First-principles data

Q: What does r²SCAN+rVV10 give for the band of the umbrella of CH3 bonded to O (3 modes per cell) at the reacting site before the step O-Hf(OMe)3* + H2S → O-Hf(OMe)2(SH)* + MeOH (earlier: Hf(OMe)4 monomer binds at O-H and loses OMe as MeOH) on (101) surface of α-cristobalite SiO2 with 4.9 Q³ silanols/nm² (1.6 nm² supercell) (remark: not checked against measurements)?
A: The out-of-plane IR intensity per cell is 0.5 km/mol.